{"compound": "SiMe3(NMe2) adsorbed on Ge(110), with one H on each top Ge atom", "system": "coverage 0.74 per nm², intact", "method": "r²SCAN+rVV10", "d_min(N_ads···H_surf), nonbonded [angstrom]": 2.48}